## intermetallic Co2PdPt3 in P4/mmm, No. 123
r2SCAN meta-GGA results
plasma frequency ωp: 6.65 eV
r.m.s. Fermi speed: 5.56 ×10⁵ m/s
ρ0λ product: 7.20 ×10⁻¹⁶ Ω m²
plasma frequency along the direction where it is lowest: 5.13 eV
ωp,max: 7.29 eV
resistivity scaling figure of merit ρλ for the best axis: 5.82 ×10⁻¹⁶ Ω m²